First-principles data

low-density a-InGaZnO$_{4}$ model with ρ = 5.53 g·cm⁻³, O atom (bonded to 1 In, 2 Ga and 1 Zn at 1.85 to 2.50 Å), defect-free, melt-quenched sample 8 | DFT (r2SCAN) (remark: such values missed their lab check; a learned potential made the glass) | ¹⁷O quadrupole coupling C_Q (eQV_zz/h): 2.74 MHz | quadrupolar asymmetry parameter η$_{Q}$: 0.60